Calculated properties

[MACE-MPA-0 (machine-learned potential)] NiPtGeSi [#26]: isotropic shear modulus μ (Hill approximation) = 59.54 GPa, Hill-averaged Young's modulus = 157.0 GPa
[MACE-MPA-0 (machine-learned potential)] Li2BiPO6 [R3]: isotropic shear modulus μ (Hill approximation) = 25.61 GPa, Hill-averaged Young's modulus = 67.33 GPa, elastic stiffness coefficient c11 = 214.2 GPa, elastic stiffness coefficient c12 = 93.01 GPa, elastic stiffness coefficient c13 = -2.61 GPa, elastic stiffness coefficient c33 = 68.67 GPa
[PBE+D3(BJ)] Hf3SSe5 [P3m1]: isotropic shear modulus μ (Hill approximation) = 27.32 GPa, Hill-averaged Young's modulus = 66.00 GPa, elastic stiffness coefficient c11 = 125.8 GPa, elastic stiffness coefficient c12 = 24.42 GPa, elastic stiffness coefficient c13 = 9.02 GPa
[PET-OMat-S+D3(BJ) (machine-learned potential)] HgLi2I4 [#82]: isotropic shear modulus μ (Hill approximation) = 5.52 GPa, Hill-averaged Young's modulus = 14.78 GPa, elastic stiffness coefficient c11 = 19.30 GPa, elastic stiffness coefficient c12 = 13.99 GPa, elastic stiffness coefficient c13 = 12.78 GPa, elastic stiffness coefficient c33 = 18.72 GPa